Calculated properties

HSE06-D3(BJ)//r2SCAN+rVV10 predicts that the reaction WF6 → WF5* + F* at a full inhibitor layer of bis(dimethylamino)dimethylsilane (bound by SiMe2(NMe2)2 + H* → SiC4H12N* + C2H7N; 1.8 per nm²), less one molecule per cell, on amorphous Al2O3 with 7.2 OH/nm² (1.11 nm² cell) (remark: not checked against measurements; one patch of a glass that a learned potential made; other bonds change too; the slab has a lower form; the top may be a constrained point on the way into the layer) has a transition-state energy referenced to the reactants at infinite separation of -0.31 eV and a change in transition-state energy due to the inhibitor (inhibited − uninhibited, most favorable site on each) of 1.19 eV.

rev-vdW-DF2 predicts that an adlayer of iPr-amd on Al/Ni-terminated NiAl(110) (1.64 nm² cell, iPr-amd: N,N'-diisopropylacetamidinate) (remark: not checked against measurements; a forced packing, past saturation) has a coverage-dependent average formation energy per adsorbate, θ = 2.4 nm⁻², relative to CH4, NH3 and H2 in the gas phase of 6.62 eV.

r2SCAN+rVV10 predicts that hydroxylated h-La2O3(0001) (rearranged, surface OH) after OH → F substitution at 5.0 nm⁻² (1.20 nm² cell) has a valence band edge of the top half of the slab, referenced to the vacuum level of -5.28 eV and a CBM of the slab's upper half vs. vacuum of -1.00 eV.

HSE06 on r2SCAN+rVV10 geometries predicts that an unsupported (100) thin film of brookite-phase TiO2 with 2 cation layers (indexed on a 9.2 × 5.4 × 5.1 Å cell, bare) (remark: not checked against measurements; these methods wrongly put other TiO2 phases below rutile) has an E_rel of the parent bulk (ref. bulk rutile, P42/mnm) of -41.7 meV per cation.

r2SCAN+rVV10 predicts that yttrium-doped wurtzite GaN (8.33% of cation sites) ((0001) film at -2% biaxial strain, one quasi-random Ga44Y4N48 cell, lowest unconstrained path found for polarization reversal in 48 formula units) (remark: not checked against measurements) has a polarisation switching barrier of 107.7 meV per formula unit.

r2SCAN+rVV10 gives the etch step (*O)SiF3 + NH3(g) → *OH + SiF3(NH2)(g) (NH3 breaking the last Si-O back bond; once the site has reacted with 1 HF) on α-quartz SiO2(0001) with 9.7 geminal silanols per nm² (1.44 nm² cell) a post-reaction outward dipole of the simulation cell minus that of the pre-reaction surface (any gas-phase product excluded) of 0.08 e Å.

r2SCAN+rVV10//rev-vdW-DF2 predicts that Rh(CH2CHCH2)(CH2CHCH)* → Rh(CH2CHCH2)* + CH2CHCH* on Al/Rh-terminated RhAl(110) (remark: the same calculation in rev-vdW-DF2 missed its lab check; no saddle, as the path falls straight to the products) has an energy barrier of the proposed pathway from the adsorbed reactant of 1.12 eV.

CCSD(T)//ωB97X-D3(BJ) gives the SnF3 + Cl⁻ channel of DEA to gaseous SnF3Cl (remark: not checked against measurements) a thermochemical threshold at 0 K of 0.11 eV.

DD-r2SCAN gives Cr on Ge's site in diamond-cubic Ge (Fd-3m) (net spin 2 μB at charge 0 and 3 μB at charge -1) (remark: may be a broken-symmetry spin state; such values missed their lab check) a vertical emission energy for radiative capture of an electron by the defect in charge state 0 of 0.23 eV, a Franck-Condon photoionization energy for electron release from charge -1 of 0.44 eV, a photon energy of vertical emission on hole capture at charge -1, if radiative of 0.27 eV and a vertical excitation energy from the VBM to the defect level, initial charge state 0 of 0.47 eV.

rev-vdW-DF2 gives CH2C(C)CH(ads) → CH2C(C)C(ads) + H(ads) on the Ru(0001) surface a C–H distance in the transition state, breaking bond of 1.65 Å, an abs(ν_imag) at the TS, rigid slab of 837 cm-1, a net Bader charge of the adsorbate at the transition state of -1.06 e and a ZPE correction to Ea,fwd of -0.16 eV.

rev-vdW-DF2 gives N2H4* → 2 NH2* on Ir(211) a transition-state N–N bond length for the bond being broken of 1.78 Å, an abs(ν_imag) at the TS, rigid slab of 411 cm-1, a net Bader charge of the adsorbate at the transition state of 0.08 e and a ZPE correction to Ea,fwd of -0.10 eV.

ωB97M-V//ωB97X-D3(BJ) predicts that gaseous MoCl(CO) (name: carbonylchloromolybdenum) (remark: not checked against measurements; an electronic state is unsure) has a vertical electron affinity EA_v of 1.13 eV.